Calculated properties

Compound & Space group & Case & Theory & Result \\
\hline
Ba2NiO4Sr & C2/c & - & r²SCAN & volume 17 A^3/atom \\
CdGaZr4 & I422 & uniaxial strain ε = -2% along [110] & MACE-MPA-0 (machine-learned potential) & strain energy E_s 1.824 meV/atom; uniaxial stress (tension positive) -1.319 GPa \\
Ge5Sn & Imm2 & - & PBEsol & lowest ω_opt(Γ) (< 0 if imaginary) 59.06 1/cm; directionally averaged lattice thermal conductivity κ_L at 300 K 22.05 W/m-K; Tr(κ_L)/3 at 300 K with zero isotopic mass variance 23.80 W/m-K \\
Ni2SiO4 & Fd-3m & +0.8% biaxial strain in the (110) plane & PBEsol & lowest ω_opt(Γ) (< 0 if imaginary) 158.3 1/cm \\